Simulation summary

SrCa<sub>8</sub>As<sub>6</sub> (space group R-3, #148), O substitutional on As; hybrid DFT (HSE06); transition level above valence band (+1/0): 1.54 eV; transition level below conduction band (+1/0): 0.51 eV; transition level above valence band (0/-1): 1.95 eV; transition level below conduction band (0/-1): 0.09 eV
lead bromoiodide (space group Pnma, #62), I self-interstitial; r²SCAN+rVV10 with HSE06 band edges (remark: further charges may be stable); transition level above valence band (+3/+2): 0.09 eV; transition level below conduction band (+3/+2): 3.17 eV; transition level above valence band (+2/+1): 0.37 eV; transition level below conduction band (+2/+1): 2.88 eV; transition level above valence band (+1/-1): 1.96 eV; transition level below conduction band (+1/-1): 1.29 eV